Computed values

At the HSE level, Ta on Sn's site next to Zn on Sn's site in rutile SnO2 (space group P42/mnm) (charge +1, spin 1, about C1 symmetry, nucleus: Sn with 6 O at 2.02 to 2.19 Å, 4.93 Å from the atom with the most spin) (remark: the isotropic part lacks core polarization) shows an isotropic component of the tin-119 hyperfine tensor of 69.6 MHz and an anisotropic part (A∥ − a)/2 of the ¹¹⁹Sn hyperfine interaction of 3.07 MHz.
At the HSE level, Sn on Ge's site next to a vacancy of Si in zinc-blende SiGe (space group F-43m) (an ordered alloy, charge +1, spin 1/2, about Cs symmetry, nucleus: Sn with 3 Si at 2.68 to 2.71 Å, part of the defect, 3.21 Å from the atom with the most spin) (remark: sensitive to the k-mesh; rough, as it's sensitive to the k-mesh; the isotropic part lacks core polarization) shows an isotropic component of the tin-119 hyperfine tensor of 213 MHz and an anisotropic part (A∥ − a)/2 of the ¹¹⁹Sn hyperfine interaction of 13.3 MHz.
According to r2SCAN on HSE06 geometries, zinc-site magnesium paired with zinc-site tin in ZnO (charge +1, spin 1/2, about Cs symmetry, nucleus: Sn with 4 O at 2.02 to 2.03 Å, part of the defect and with the most spin) (remark: probably depends on the cell's size; the isotropic part lacks core polarization) has an isotropic component of the tin-119 hyperfine tensor of -7801 MHz and an anisotropic part (A∥ − a)/2 of the ¹¹⁹Sn hyperfine interaction of -0.11 MHz.